Within HSE06, Cu3S3SbTe (R3m, No. 160) is found to have a density of electronic states g(E) within roughly 0.4 eV on either side of the Fermi level of 0.156 states/eV per atom and a Cu3SbS4–Cu3SbTe4 mixing energy (P-43m endmembers as reference) of 36.75 meV/atom. NbZr2Zn3 (P4/mmm) was studied in r²SCAN+rVV10, where its density of electronic states g(E) within roughly 0.4 eV on either side of the Fermi level equals 0.616 states/eV per atom. Al3NiPd2Rh3Zn3 (Imm2, No. 44) was studied in optPBE-vdW, where its density of electronic states g(E) within roughly 0.4 eV on either side of the Fermi level equals 0.403 states/eV per atom. CaSb2 (P21/m) was studied in r²SCAN-L, where its density of electronic states g(E) within roughly 0.4 eV on either side of the Fermi level equals 0.293 states/eV per atom. CaMg2PdPt (Cmcm, No. 63) was studied in PBEsol, where its density of electronic states g(E) within roughly 0.4 eV on either side of the Fermi level equals 0.354 states/eV per atom, its G_VRH equals 24.42 GPa, its E_Hill equals 65.85 GPa, its largest normal-mode wavenumber at the simulation cell's Brillouin-zone center equals 336.7 1/cm, its CaMg2Pt2–CaMg2Pd2 mixing energy (I4/mmm endmembers as reference) equals -2.211 meV/atom and its Poisson's ratio (Voigt–Reuss–Hill average) equals 0.348. Within SCAN, anti-CdI2-type dititanium oxide is found to have a density of electronic states g(E) within roughly 0.4 eV on either side of the Fermi level of 0.360 states/eV per atom. Within OFR2, STa3 (Pm-3n, No. 223) is found to have a density of electronic states g(E) within roughly 0.4 eV on either side of the Fermi level of 0.477 states/eV per atom. As7NSi4 (R3, No. 146) was studied in vdW-DF2, where its density of electronic states g(E) within roughly 0.4 eV on either side of the Fermi level equals 0.392 states/eV per atom. MoN6Ta5 (P-62m, No. 189) was studied in PBEsol, where its density of electronic states g(E) within roughly 0.4 eV on either side of the Fermi level equals 0.251 states/eV per atom, its G_VRH equals 243.3 GPa, its E_Hill equals 597.1 GPa, its elastic modulus C11 equals 672.9 GPa, its elastic modulus C12 equals 197.2 GPa and its elastic modulus C13 equals 179.9 GPa. Cu10SnGe (C2/m) (at 3 GPa) was studied in LDA (VWN), where its density of electronic states g(E) within roughly 0.4 eV on either side of the Fermi level equals 0.285 states/eV per atom. CaRh6Sr3Zn2 (R3m, No. 160) was studied in PBEsol, where its density of electronic states g(E) within roughly 0.4 eV on either side of the Fermi level equals 0.888 states/eV per atom, its G_VRH equals 38.06 GPa, its E_Hill equals 102.1 GPa, its largest normal-mode wavenumber at the simulation cell's Brillouin-zone center equals 233.8 1/cm, its Sr2Rh3Zn–Ca2Rh3Zn mixing energy (R-3m endmembers as reference) equals 4.515 meV/atom and its Poisson's ratio (Voigt–Reuss–Hill average) equals 0.342. Al4Nb3Ti (Pm, No. 6) was studied in AM05, where its density of electronic states g(E) within roughly 0.4 eV on either side of the Fermi level equals 0.647 states/eV per atom. NiCu2 (P-3m1) was studied in LDA, where its density of electronic states g(E) within roughly 0.4 eV on either side of the Fermi level equals 0.651 states/eV per atom. Within AM05, LaYSbBi (Cm) is found to have a density of electronic states g(E) within roughly 0.4 eV on either side of the Fermi level of 0.190 states/eV per atom. CuNb6Ni2Pt3 (C2/m, No. 12) was studied in rev-vdW-DF2, where its density of electronic states g(E) within roughly 0.4 eV on either side of the Fermi level equals 0.698 states/eV per atom. V2W (I41/amd, No. 141) was studied in PBEsol, where its density of electronic states g(E) within roughly 0.4 eV on either side of the Fermi level equals 0.662 states/eV per atom.